Relaxed structures from a DFT study of these cases:
- an O vacancy with 2 N in place of 2 O beside it near the interface of amorphous Al2O3 on monolayer MoS2
- an O vacancy near the interface of amorphous Al2O3 on monolayer MoS2

They can include metastable forms and reference structures, such as a clean host or a free molecule. Learned potentials proposed many of the starting structures, and made any amorphous part.

A periodic cell (Al60H8Mo16N2O91S32, charge +4), relaxed in r2SCAN+rVV10:
209
Lattice="12.6898 0 0 0 10.9897 0 0 0 19.6064" pbc="T T T"
S 3.728 1.618 1.588
S 6.902 1.614 1.593
S 10.07 1.611 1.601
S 2.136 4.364 1.61
S 5.316 4.358 1.591
S 8.485 4.362 1.6
S 11.664 4.362 1.592
S 0.554 7.106 1.584
S 3.736 7.1 1.583
S 6.901 7.105 1.594
S 10.062 7.112 1.605
S 2.148 9.848 1.597
S 11.628 9.845 1.614
S 5.32 9.853 1.593
S 8.485 9.852 1.604
S 0.531 1.621 1.664
Mo 2.147 0.696 3.147
Mo 5.311 0.699 3.144
Mo 2.145 6.199 3.148
Mo 5.315 6.188 3.144
Mo 11.66 6.195 3.145
Mo 0.542 8.932 3.141
Mo 3.741 8.926 3.139
Mo 8.478 0.698 3.153
Mo 11.648 0.681 3.165
Mo 3.733 3.448 3.154
Mo 6.898 3.446 3.152
Mo 0.549 3.465 3.187
Mo 10.077 3.453 3.154
Mo 8.476 6.189 3.153
Mo 6.899 8.936 3.151
Mo 10.059 8.937 3.171
S 0.556 1.605 4.711
S 3.733 1.608 4.688
S 6.891 1.615 4.707
S 10.074 1.62 4.686
S 2.151 4.385 4.703
S 5.319 4.361 4.703
S 8.482 4.359 4.709
S 11.651 4.38 4.685
S 0.558 7.107 4.692
S 3.739 7.106 4.703
S 6.888 7.106 4.705
S 10.066 7.102 4.708
S 2.145 9.829 4.662
S 11.657 9.84 4.714
S 5.314 9.855 4.701
S 8.472 9.856 4.718
H 2.093 10.812 6.589
H 8.847 6.616 6.925
H 8.869 0.682 7.05
O 11.399 3.424 7.141
H 3.146 2.322 7.341
O 2.194 2.68 7.381
O 2.254 0.038 7.521
O 9.223 1.358 7.631
O 4.735 2.126 7.704
O 8.469 6.975 7.738
O 10.419 9.325 7.708
O 12.215 0.659 7.833
O 0.76 8.909 7.846
Al 10.915 1.938 7.869
O 6.746 4.536 7.901
O 3.99 4.926 7.929
N 0.97 5.455 7.853
Al 1.155 1.41 8.227
Al 2.343 4.285 8.191
Al 11.987 9.866 8.249
Al 5.316 3.67 8.316
Al 12.243 4.374 8.33
Al 1.065 7.21 8.347
O 2.867 7.696 8.315
Al 2.629 9.498 8.442
O 4.664 9.97 8.386
O 5.724 7.182 8.48
Al 9.191 8.457 8.518
Al 5.205 0.716 8.627
Al 7.144 6.036 8.567
Al 4.103 6.51 8.684
O 6.874 1.073 9.143
O 0.3 2.894 9.2
Al 5.792 8.819 9.168
O 7.581 9.132 9.233
Al 8.644 1.595 9.388
O 10.354 2.366 9.503
O 1.984 1.176 9.758
O 11.465 4.881 9.843
O 2.651 3.948 9.931
O 0.231 7.331 9.924
O 5.294 3.561 10.145
N 9.927 7.738 10.064
O 12.128 9.918 10.056
O 9.43 0.121 10.186
O 2.292 9.693 10.205
O 4.683 0.87 10.346
O 7.542 6.057 10.313
O 3.874 6.26 10.444
Al 1.619 2.706 10.557
O 7.91 2.59 10.688
Al 11.546 3.069 10.666
Al 8.204 10.007 10.697
Al 6.137 1.998 10.796
Al 11.573 6.419 10.764
O 5.068 8.63 10.82
Al 3.079 0.321 10.895
Al 0.693 8.822 10.877
Al 3.974 4.526 11.04
Al 11.031 10.928 10.987
O 9.316 8.64 11.246
O 12.036 1.297 11.412
Al 8.819 6.913 11.362
Al 3.605 7.674 11.525
O 6.987 10.743 11.67
O 0.432 3.314 11.762
Al 6.725 5.52 11.786
O 1.9 7.918 12.003
Al 5.55 9.854 12.048
O 2.464 1.731 12.07
Al 8.728 3.095 12.122
O 10.434 3.515 12.057
O 10.239 6.2 12.059
O 12.599 5.775 12.216
O 12.227 8.47 12.332
O 3.863 10.391 12.343
O 5.206 4.93 12.363
O 2.818 4.355 12.518
O 5.915 2.16 12.624
O 7.602 4.293 12.743
O 7.654 6.772 12.715
O 10.485 10.526 12.656
Al 0.545 1.65 12.79
Al 0.962 4.481 13.048
Al 10.861 4.919 13.094
Al 0.636 7.175 13.101
O 8.734 1.689 13.179
O 4.065 7.15 13.19
O 6.115 8.941 13.423
Al 10.964 9.006 13.473
O 1.277 0.055 13.628
Al 3.078 2.708 13.614
Al 10.237 0.936 13.708
Al 7.053 1.331 13.783
Al 5.974 3.832 13.77
Al 3.027 10.773 13.813
Al 3.463 5.576 13.879
O 11.896 1.542 14.092
O 1.349 2.887 14.083
O 1.624 5.879 14.086
Al 8.004 5.758 14.155
O 12.125 4.425 14.282
O 9.541 4.848 14.315
Al 4.806 8.215 14.379
O 4.201 3.895 14.507
O 9.541 8.509 14.506
O 3.637 1.247 14.592
O 12.239 7.298 14.611
O 6.442 5.306 14.821
O 6.891 10.931 14.849
O 6.813 2.683 14.89
Al 7.338 9.153 14.883
O 3.522 9.432 14.892
O 11.701 9.808 14.95
Al 0.243 0.052 15.065
O 9.722 0.451 15.278
Al 12.501 2.882 15.368
Al 12.674 5.711 15.639
O 3.772 6.112 15.628
O 5.934 8.295 15.703
O 8.305 6.619 15.78
Al 9.938 7.23 15.881
Al 9.814 4.418 16.049
Al 12.549 8.404 16.044
O 0.484 1.358 16.242
O 10.731 2.897 16.226
O 1.108 9.702 16.211
Al 9.997 9.874 16.156
Al 4.037 1.444 16.343
O 10.923 5.785 16.328
Al 4.205 4.472 16.404
O 0.576 4.18 16.467
Al 2.843 9.574 16.526
O 8.212 9.632 16.457
O 0.958 7.013 16.648
Al 7.02 0.066 16.727
Al 9.794 1.478 16.713
Al 6.924 2.813 16.667
O 3.234 2.953 16.715
Al 6.955 5.552 16.651
O 8.241 4.191 16.814
O 10.887 8.41 16.814
O 5.676 1.342 16.888
Al 2.683 6.694 16.944
O 5.77 4.138 17.055
O 2.989 0.228 17.197
O 8.101 1.492 17.182
Al 5.524 8.133 17.392
O 3.593 8.21 17.383
O 10.534 0.084 17.539
Al 1.9 3.783 17.519
Al 1.337 0.818 17.675
O 2.913 5.179 17.787
O 6.243 6.667 17.816
O 5.963 9.854 17.841
H 11.302 10.962 18.132
H 5.423 10.344 18.473
O 1.468 2.405 18.561
O 0.347 10.884 18.749
H 0.486 9.955 18.935
H 0.96 2.416 19.391

A periodic cell (Al60H8Mo16N2O91S32, charge +3, net moment 1 μB), relaxed in r2SCAN+rVV10:
209
Lattice="12.6898 0 0 0 10.9897 0 0 0 19.6064" pbc="T T T"
S 3.72 1.702 1.542
S 5.307 4.448 1.541
S 8.47 4.451 1.545
S 11.648 4.454 1.532
S 0.543 7.205 1.526
S 3.725 7.19 1.536
S 10.039 7.209 1.548
S 0.511 1.707 1.624
S 6.891 1.701 1.552
S 10.055 1.699 1.557
S 2.122 4.453 1.551
S 6.886 7.198 1.552
S 2.138 9.943 1.553
S 5.309 9.943 1.553
S 8.469 9.942 1.563
S 11.604 9.938 1.577
Mo 2.137 0.791 3.107
Mo 5.302 0.788 3.107
Mo 8.469 0.784 3.115
Mo 11.63 0.775 3.13
Mo 3.718 3.535 3.098
Mo 6.889 3.534 3.108
Mo 10.065 3.548 3.101
Mo 0.535 3.559 3.127
Mo 2.129 6.289 3.095
Mo 5.301 6.275 3.104
Mo 8.467 6.278 3.107
Mo 11.644 6.292 3.079
Mo 0.528 9.024 3.097
Mo 3.726 9.016 3.098
Mo 6.887 9.025 3.117
Mo 10.044 9.025 3.132
S 11.641 4.494 4.64
S 0.537 7.197 4.65
S 2.127 9.925 4.625
S 0.541 1.708 4.675
S 3.718 1.704 4.654
S 6.882 1.705 4.671
S 10.063 1.719 4.657
S 5.3 4.444 4.662
S 8.476 4.448 4.668
S 2.138 4.468 4.66
S 3.715 7.19 4.661
S 6.88 7.188 4.669
S 10.058 7.181 4.668
S 5.296 9.944 4.666
S 8.461 9.944 4.688
S 11.646 9.931 4.681
H 2.074 10.799 6.574
H 8.632 1.269 6.858
H 8.912 6.667 7.042
O 11.476 3.399 7.136
H 3.11 2.278 7.251
O 2.209 2.654 7.413
O 2.209 0.019 7.516
O 9.169 1.483 7.625
O 4.915 2.094 7.747
Al 10.916 1.947 7.819
O 10.428 9.273 7.777
O 12.188 0.633 7.867
N 1.044 5.423 7.904
O 8.51 7.005 7.858
O 0.767 8.874 7.907
O 4.051 4.868 7.967
O 6.841 4.497 8.05
Al 1.142 1.384 8.236
Al 2.386 4.262 8.212
Al 12.343 4.328 8.297
Al 11.987 9.843 8.27
Al 5.379 3.648 8.381
Al 1.086 7.152 8.356
O 2.885 7.678 8.374
Al 9.011 8.647 8.441
Al 2.578 9.481 8.444
O 4.574 9.967 8.391
O 5.722 7.125 8.498
Al 7.181 6.035 8.645
Al 5.218 0.669 8.66
Al 4.098 6.456 8.699
O 7.393 9.29 8.975
Al 5.687 8.782 9.093
O 0.342 2.843 9.228
O 6.957 0.844 9.286
Al 8.706 1.709 9.377
O 10.387 2.375 9.485
O 1.975 1.126 9.773
O 11.538 4.783 9.83
O 0.187 7.323 9.94
O 2.709 3.899 9.961
O 12.084 9.875 10.091
O 9.387 0.173 10.154
O 5.335 3.51 10.217
O 9.441 8.248 10.177
O 2.262 9.667 10.227
O 4.66 0.862 10.351
O 7.598 6.113 10.394
Al 7.801 10.453 10.37
O 3.92 6.218 10.468
Al 1.661 2.67 10.565
O 7.892 2.591 10.698
Al 11.585 3.019 10.657
Al 11.817 6.197 10.777
O 5.086 8.639 10.806
Al 3.063 0.278 10.901
Al 6.108 1.931 10.928
Al 0.69 8.806 10.902
Al 10.959 10.894 10.984
Al 4.018 4.487 11.073
N 8.611 8.856 11.177
O 11.959 1.272 11.447
Al 8.788 7.043 11.486
Al 3.642 7.639 11.527
O 6.805 0.014 11.735
O 0.46 3.266 11.781
Al 6.779 5.487 11.842
O 10.335 6.324 11.87
O 10.448 3.586 12.025
O 1.93 7.84 11.976
O 2.479 1.689 12.083
Al 8.765 3.082 12.121
Al 5.536 9.852 12.066
O 12.647 5.72 12.278
O 3.846 10.346 12.349
O 5.238 4.941 12.415
O 12.319 8.469 12.405
O 2.86 4.302 12.547
O 5.857 2.204 12.713
O 10.473 10.409 12.653
Al 0.546 1.606 12.793
O 7.634 4.244 12.784
O 7.692 6.714 12.828
O 8.774 1.648 13.142
Al 1.01 4.412 13.105
Al 10.903 4.978 13.065
Al 0.714 7.155 13.148
O 4.096 7.144 13.202
O 6.164 8.925 13.395
Al 11.041 8.951 13.544
O 1.283 0.015 13.618
Al 3.118 2.666 13.629
Al 10.256 0.855 13.697
Al 7.072 1.287 13.761
Al 6.002 3.791 13.818
Al 3.033 10.741 13.827
Al 3.534 5.542 13.893
O 11.907 1.497 14.093
O 1.375 2.84 14.102
O 1.681 5.844 14.097
Al 8.022 5.724 14.247
O 12.149 4.402 14.287
O 9.611 4.92 14.301
Al 4.855 8.209 14.376
O 4.233 3.854 14.541
O 9.592 8.38 14.482
O 3.65 1.208 14.607
O 12.289 7.274 14.635
O 6.933 10.892 14.842
O 6.889 2.633 14.9
O 6.466 5.253 14.877
Al 7.389 9.126 14.866
O 3.588 9.422 14.9
O 11.696 9.799 15.004
Al 0.284 -0.001 15.08
O 9.734 0.424 15.28
Al 12.521 2.838 15.378
O 3.82 6.079 15.638
Al 0.011 5.67 15.673
O 5.993 8.266 15.691
O 8.336 6.556 15.866
Al 9.959 7.197 15.922
Al 9.857 4.399 16.048
Al 12.592 8.359 16.101
O 1.174 9.625 16.103
O 0.51 1.313 16.245
O 10.758 2.87 16.213
Al 10.054 9.866 16.203
Al 4.059 1.404 16.362
Al 4.239 4.435 16.438
O 10.963 5.756 16.357
O 8.269 9.583 16.432
O 0.61 4.135 16.474
Al 2.882 9.545 16.533
Al 7.053 0.014 16.729
Al 9.818 1.454 16.718
Al 6.958 2.748 16.677
O 3.263 2.913 16.735
Al 6.981 5.483 16.708
O 0.993 6.96 16.676
O 8.285 4.129 16.803
O 10.917 8.376 16.837
O 5.707 1.287 16.868
Al 2.727 6.662 16.956
O 5.806 4.065 17.083
O 2.999 0.197 17.199
O 8.129 1.434 17.198
Al 5.558 8.089 17.385
O 3.635 8.178 17.369
O 10.567 0.07 17.548
Al 1.933 3.754 17.545
Al 1.365 0.813 17.696
O 2.96 5.143 17.784
O 6.228 6.607 17.816
O 6.02 9.795 17.836
H 11.357 10.919 18.119
O 1.491 2.382 18.573
H 5.62 10.216 18.611
O 0.328 10.74 18.555
H 1.007 2.382 19.428
H 0.549 10.25 19.35

A periodic cell (Al60H8Mo16N2O91S32, charge +3, net moment 1 μB), relaxed in r2SCAN+rVV10:
209
Lattice="12.6898 0 0 0 10.9897 0 0 0 19.6064" pbc="T T T"
S 3.684 1.764 1.527
S 6.855 1.764 1.534
S 10.019 1.762 1.542
S 2.083 4.516 1.537
S 5.27 4.512 1.526
S 8.435 4.515 1.533
S 11.611 4.516 1.526
S 0.503 7.264 1.521
S 3.686 7.252 1.527
S 6.85 7.263 1.545
S 10.005 7.27 1.543
S 2.1 10.001 1.546
S 5.273 10.002 1.547
S 0.474 1.773 1.608
S 8.432 10.001 1.554
S 11.565 9.997 1.569
Mo 8.432 0.849 3.1
Mo 11.593 0.838 3.116
Mo 2.099 0.855 3.092
Mo 5.267 0.852 3.091
Mo 0.498 3.619 3.117
Mo 3.682 3.597 3.082
Mo 6.852 3.595 3.092
Mo 10.028 3.609 3.091
Mo 2.092 6.349 3.087
Mo 5.265 6.337 3.092
Mo 8.43 6.339 3.098
Mo 11.607 6.35 3.076
Mo 0.489 9.084 3.089
Mo 3.689 9.077 3.09
Mo 6.851 9.088 3.111
Mo 10.007 9.086 3.125
S 3.685 1.767 4.637
S 10.023 1.781 4.642
S 2.104 4.525 4.649
S 5.264 4.504 4.647
S 11.602 4.548 4.639
S 0.501 7.256 4.644
S 2.088 9.991 4.612
S 0.506 1.768 4.663
S 6.846 1.768 4.655
S 8.438 4.508 4.656
S 6.841 7.249 4.659
S 10.021 7.242 4.661
S 3.679 7.25 4.652
S 5.258 10.011 4.657
S 8.425 10.013 4.678
S 11.607 9.995 4.673
H 2.154 10.735 6.579
H 8.869 0.774 6.958
H 8.891 6.692 6.971
H 3.16 2.232 7.244
O 11.493 3.357 7.153
O 2.255 2.596 7.405
O 2.301 10.944 7.523
O 9.268 1.369 7.599
Al 10.991 1.881 7.828
O 4.963 2.047 7.759
O 8.443 7.023 7.766
O 12.272 0.586 7.853
O 4.05 4.832 7.939
N 1.053 5.372 7.881
O 0.773 8.832 7.911
O 10.369 9.419 7.858
O 6.855 4.458 7.986
Al 1.216 1.32 8.24
Al 2.389 4.213 8.198
Al 5.387 3.634 8.323
Al 12.362 4.278 8.32
Al 1.121 7.103 8.346
O 2.912 7.645 8.285
Al 12.008 9.817 8.274
O 5.725 7.06 8.525
Al 2.614 9.42 8.453
O 4.69 9.898 8.464
Al 5.303 0.608 8.641
Al 7.196 5.998 8.571
Al 9.23 8.426 8.639
Al 4.09 6.422 8.669
O 7.067 0.659 9.111
O 0.384 2.762 9.22
Al 5.755 8.682 9.203
Al 8.756 1.586 9.335
O 7.518 9.009 9.302
O 10.408 2.283 9.495
N 10.446 7.337 9.698
O 2.056 1.063 9.778
O 2.719 3.848 9.948
O 11.589 4.693 9.875
O 0.394 7.231 9.982
O 12.139 9.822 10.093
O 9.379 0.062 10.239
O 5.339 3.589 10.181
O 2.362 9.595 10.243
O 4.773 0.895 10.346
O 7.665 6.046 10.325
Al 7.747 10.468 10.293
O 3.832 6.218 10.437
O 9.622 8.222 10.531
O 7.845 2.459 10.642
Al 1.69 2.607 10.564
Al 11.605 2.953 10.663
Al 11.762 6.224 10.726
Al 3.171 0.251 10.913
Al 6.029 2.091 10.938
O 5.101 8.524 10.883
Al 0.736 8.752 10.903
Al 10.983 10.793 11.009
Al 3.978 4.516 11.054
Al 8.894 6.855 11.416
O 11.982 1.186 11.454
Al 3.598 7.629 11.529
O 0.474 3.186 11.777
Al 6.778 5.497 11.781
O 6.908 10.702 11.78
O 10.432 3.447 12.034
O 10.339 6.147 11.998
O 2.549 1.67 12.081
Al 8.73 3.004 12.07
O 1.931 7.891 12.076
O 0.003 5.687 12.232
Al 5.582 9.673 12.174
O 12.273 8.391 12.349
O 5.248 4.932 12.365
O 3.928 10.338 12.368
O 2.848 4.304 12.534
O 5.868 2.187 12.713
O 7.634 4.234 12.681
O 7.737 6.757 12.724
O 10.47 10.349 12.673
Al 0.554 1.554 12.798
O 8.735 1.603 13.14
Al 0.99 4.379 13.068
Al 10.866 4.841 13.083
Al 0.684 7.112 13.127
O 4.063 7.083 13.173
O 6.093 8.753 13.549
Al 3.121 2.643 13.633
Al 11.085 8.902 13.553
O 1.322 10.987 13.637
Al 10.249 0.82 13.673
Al 7.058 1.295 13.808
Al 6.027 3.844 13.793
Al 3.077 10.693 13.844
Al 3.468 5.534 13.867
O 11.91 1.46 14.094
O 1.384 2.811 14.091
O 1.643 5.777 14.149
Al 8.061 5.819 14.221
O 12.136 4.35 14.268
O 9.557 4.851 14.314
O 4.224 3.912 14.535
Al 4.75 7.972 14.546
O 9.688 8.317 14.502
O 3.682 1.191 14.615
O 12.326 7.28 14.635
O 6.495 5.322 14.816
O 6.879 2.679 14.897
O 3.544 9.349 14.931
O 6.817 10.914 14.882
Al 7.201 9.15 14.963
O 11.726 9.783 15.005
Al 0.303 10.979 15.095
O 9.714 0.394 15.254
Al 12.522 2.818 15.37
Al 0.052 5.665 15.632
O 3.881 6.258 15.571
O 5.892 8.301 15.843
O 8.34 6.6 15.862
Al 9.998 7.175 15.923
Al 9.857 4.373 16.049
Al 12.6 8.363 16.112
O 0.521 1.317 16.248
O 10.756 2.844 16.208
O 1.168 9.644 16.172
Al 10.035 9.821 16.152
O 10.983 5.726 16.32
Al 4.076 1.407 16.373
Al 4.252 4.466 16.398
O 8.23 9.596 16.413
O 0.615 4.127 16.452
Al 2.881 9.556 16.572
Al 9.827 1.419 16.695
Al 6.97 2.79 16.681
O 3.291 2.926 16.705
Al 7.006 5.535 16.711
O 1.005 6.963 16.678
Al 7.042 0.048 16.783
O 8.286 4.163 16.825
O 5.718 1.336 16.914
Al 2.738 6.718 16.939
O 10.926 8.363 16.851
O 5.817 4.127 17.037
O 3.012 0.214 17.215
O 8.141 1.459 17.181
O 10.557 0.028 17.513
Al 1.951 3.755 17.5
Al 5.551 8.12 17.537
O 3.618 8.205 17.463
Al 1.368 0.822 17.705
O 2.994 5.159 17.664
O 6.26 6.623 17.869
O 6.048 9.837 17.944
H 11.337 10.883 18.098
O 1.525 2.406 18.561
O 0.308 10.797 18.59
H 5.689 10.261 18.739
H 1.027 2.422 19.408
H 0.538 10.27 19.357

A periodic cell (Al60H8Mo16N2O91S32, charge +3, net moment 1 μB), relaxed in r2SCAN+rVV10:
209
Lattice="12.6898 0 0 0 10.9897 0 0 0 19.6064" pbc="T T T"
S 3.756 1.681 1.577
S 6.928 1.677 1.583
S 10.094 1.673 1.591
S 2.163 4.427 1.594
S 5.343 4.422 1.582
S 8.509 4.425 1.586
S 11.687 4.426 1.574
S 0.581 7.174 1.566
S 3.765 7.162 1.573
S 6.926 7.17 1.588
S 10.079 7.18 1.588
S 2.174 9.912 1.584
S 5.348 9.916 1.584
S 8.508 9.914 1.595
S 11.645 9.908 1.609
S 0.552 1.684 1.651
Mo 2.172 0.763 3.135
Mo 5.339 0.761 3.137
Mo 8.505 0.758 3.146
Mo 3.757 3.51 3.143
Mo 6.927 3.507 3.144
Mo 10.103 3.518 3.142
Mo 2.169 6.263 3.135
Mo 5.343 6.25 3.141
Mo 8.505 6.252 3.146
Mo 11.683 6.264 3.121
Mo 0.566 8.996 3.131
Mo 3.767 8.989 3.129
Mo 6.926 8.999 3.149
Mo 11.671 0.747 3.158
Mo 0.574 3.53 3.168
Mo 10.082 8.998 3.166
S 0.58 1.673 4.704
S 3.756 1.671 4.684
S 6.918 1.676 4.702
S 10.101 1.685 4.686
S 2.172 4.446 4.697
S 5.344 4.421 4.699
S 8.512 4.421 4.704
S 11.678 4.462 4.673
S 0.578 7.169 4.684
S 3.76 7.168 4.695
S 6.92 7.166 4.706
S 10.093 7.16 4.705
S 2.168 9.896 4.651
S 5.337 9.918 4.697
S 8.498 9.92 4.718
S 11.682 9.904 4.711
H 2.069 10.797 6.58
H 8.645 0.948 6.962
O 11.463 3.348 7.098
H 9.034 6.808 7.185
H 3.12 2.262 7.271
O 2.211 2.637 7.408
O 2.217 0.016 7.518
O 9.135 1.424 7.636
O 4.918 2.103 7.721
O 12.184 0.623 7.824
Al 10.879 1.901 7.809
O 0.781 8.868 7.849
O 10.446 9.261 7.827
O 4.037 4.871 7.939
N 1.001 5.394 7.895
O 8.593 7.065 8.006
O 6.834 4.561 8.08
Al 1.123 1.368 8.238
Al 2.397 4.231 8.215
Al 12.276 4.262 8.313
Al 1.079 7.173 8.332
O 2.878 7.648 8.312
Al 12.014 9.838 8.267
Al 5.39 3.662 8.368
Al 2.623 9.469 8.424
O 4.585 9.958 8.373
O 5.739 7.156 8.48
Al 5.204 0.678 8.66
Al 7.222 6.093 8.689
Al 4.129 6.466 8.668
Al 9.11 8.688 8.725
Al 5.727 8.802 9.111
O 7.413 9.322 9.052
O 0.324 2.818 9.21
O 6.909 0.87 9.323
Al 8.667 1.715 9.404
O 10.344 2.417 9.436
O 1.94 1.108 9.775
O 11.531 4.776 9.825
O 0.191 7.292 9.906
O 2.657 3.925 9.958
O 12.187 9.893 10.061
O 5.27 3.493 10.177
O 2.3 9.632 10.198
O 9.305 0.26 10.259
O 4.614 0.862 10.334
O 3.909 6.231 10.426
O 7.622 6.251 10.424
N 9.661 8.669 10.527
Al 7.768 10.453 10.483
Al 1.645 2.657 10.568
O 7.842 2.653 10.686
Al 11.524 2.914 10.685
Al 11.779 6.199 10.777
O 5.078 8.654 10.808
Al 3.04 0.263 10.896
Al 6.069 1.949 10.914
Al 0.71 8.787 10.88
Al 10.825 10.594 10.989
Al 4.025 4.509 11.055
O 8.364 9.005 11.411
O 11.819 1.165 11.46
Al 8.846 7.266 11.499
Al 3.643 7.643 11.499
O 6.716 0.096 11.801
O 0.408 3.192 11.771
Al 6.835 5.615 11.875
O 10.317 6.309 11.887
O 1.933 7.814 11.942
O 10.421 3.566 12.024
O 2.461 1.676 12.069
Al 8.725 3.105 12.114
Al 5.494 9.861 12.083
O 12.662 5.699 12.242
O 3.801 10.337 12.349
O 5.272 4.998 12.358
O 12.342 8.453 12.38
O 2.857 4.298 12.515
O 5.8 2.278 12.69
O 10.47 10.341 12.728
Al 0.477 1.542 12.758
O 7.643 4.312 12.786
O 7.765 6.81 12.869
O 8.735 1.655 13.117
Al 0.982 4.38 13.081
Al 10.867 4.969 13.051
Al 0.721 7.133 13.117
O 4.061 7.134 13.178
O 6.084 8.922 13.414
O 1.262 0.001 13.631
Al 10.241 0.85 13.628
Al 3.111 2.663 13.603
Al 11.092 8.901 13.569
Al 7.017 1.298 13.704
Al 6.007 3.844 13.779
Al 3.008 10.737 13.833
Al 3.498 5.545 13.872
O 11.896 1.485 14.102
O 1.368 2.836 14.082
O 1.662 5.815 14.091
O 12.134 4.4 14.262
O 9.608 4.919 14.317
Al 8.046 5.767 14.258
Al 4.791 8.16 14.399
O 4.221 3.894 14.515
O 9.676 8.348 14.542
O 3.645 1.208 14.596
O 12.318 7.291 14.618
Al 7.281 9.164 14.847
O 6.859 10.925 14.825
O 6.86 2.653 14.863
O 6.471 5.297 14.866
O 3.537 9.404 14.908
O 11.728 9.78 15.028
Al 0.262 0.025 15.095
O 9.726 0.408 15.224
Al 12.517 2.845 15.354
Al 0.025 5.679 15.639
O 3.824 6.136 15.609
O 5.946 8.265 15.7
O 8.35 6.555 15.906
Al 9.86 4.394 16.048
Al 9.976 7.183 15.961
Al 12.591 8.376 16.105
Al 10.034 9.827 16.117
O 10.757 2.863 16.2
O 1.157 9.666 16.198
O 0.514 1.34 16.251
Al 4.063 1.419 16.345
O 0.612 4.145 16.448
Al 4.247 4.459 16.396
O 10.986 5.743 16.357
O 8.229 9.594 16.374
Al 6.958 2.769 16.638
Al 2.877 9.561 16.552
Al 7.045 0.042 16.7
Al 9.814 1.433 16.656
O 3.273 2.932 16.703
Al 6.987 5.504 16.708
O 0.999 6.974 16.665
O 8.282 4.132 16.802
O 5.704 1.313 16.872
Al 2.729 6.683 16.941
O 10.925 8.374 16.867
O 5.805 4.09 17.061
O 3.013 0.217 17.211
O 8.13 1.446 17.154
Al 5.555 8.104 17.399
O 3.63 8.195 17.397
O 10.548 0.046 17.49
Al 1.94 3.764 17.502
Al 1.367 0.821 17.692
O 2.966 5.156 17.749
O 6.235 6.625 17.834
O 6.018 9.82 17.83
H 11.309 10.904 18.092
H 5.559 10.282 18.544
O 1.517 2.407 18.563
O 0.324 10.855 18.666
H 0.581 10.12 19.224
H 1.016 2.418 19.402
